Formula; Theory; Remark; Result; experiment
Ni2Si on InAs(001); r²SCAN with HSE06 band edges; "this method failed a lab check: a barrier's change between two contacts on one III–V crystal; this method failed a lab check: a barrier's change between two nitrides or other such compounds on Si or Ge"; "n-type SBH -0.309 eV; p-type SBH 0.558 eV"; -
monoclinic LaTaO4 (100) contacted by face-centered cubic Ag (111), lattice match 3; r²SCAN+rVV10 with HSE06 band edges; this method failed a lab check: a barrier's change between two metals on one substrate; "n-type SBH 1.50 eV; p-type SBH 3.50 eV"; -
Sn (100)/Al2O3 (0001) (corundum type); r²SCAN+rVV10 with HSE06 band edges; -; n-type SBH 4.75 eV; -
orthorhombic Al4CO4 (110) contacted by fcc Au (111); r²SCAN+rVV10 with HSE06 band edges; this method failed a lab check: a barrier's change between two metals on one substrate; "n-type SBH 3.01 eV; p-type SBH 2.20 eV"; -
GdSi/Ga2AsSb (110); r²SCAN with HSE06 band edges; "this method failed a lab check: a barrier's change between two contacts on one III–V crystal; this method failed a lab check: a barrier's change between two nitrides or other such compounds on Si or Ge; 4f levels left out"; "n-type SBH 0.0496 eV; p-type SBH 0.362 eV"; -
I4/mmm TiH2(101) on I-42d ZnGeP2(101); r²SCAN+rVV10 with HSE06 band edges; this method failed a lab check: a barrier's change between two metals on one substrate; "n-type SBH 1.19 eV; p-type SBH 0.674 eV"; -
Ag (111)/olivine-type BeAl2O4 (100); r²SCAN+rVV10 with HSE06 band edges; -; n-type SBH 5.40 eV; -
cubic InSb (111)B contacted by hexagonal Nb2GaC (0001), lattice match 3; r²SCAN+rVV10 with HSE06 band edges; this method failed a lab check: a barrier's change between two metals on one substrate; "n-type SBH -0.0793 eV; p-type SBH 0.168 eV"; -
Co/CdTe (001); r²SCAN with HSE06 band edges; "this method failed a lab check: a barrier's change between two contacts on one III–V crystal; this method failed a lab check: a barrier's change between two nitrides or other such compounds on Si or Ge"; "n-type SBH 0.909 eV; p-type SBH 0.334 eV"; Co on CdTe: Schottky barrier for electrons = 0.7 eV (single crystal, n-type, chemically etched (Br in methanol) surface, approximate, I-V)
Ag (111)/scheelite-type HfGeO4 (001); r²SCAN+rVV10 with HSE06 band edges; -; n-type SBH 1.60 eV; -
hexagonal ZnO (10-10) contacted by TiSi2 (010) [Cmcm]; r²SCAN+rVV10 with HSE06 band edges; this method failed a lab check: a barrier's change between two metals on one substrate; "n-type SBH -0.242 eV; p-type SBH 2.76 eV"; -
orthorhombic MgTi2O5 (001) contacted by face-centered cubic Ag (111); r²SCAN+rVV10 with HSE06 band edges; this method failed a lab check: a barrier's change between two metals on one substrate; "n-type SBH 1.53 eV; p-type SBH 2.92 eV"; -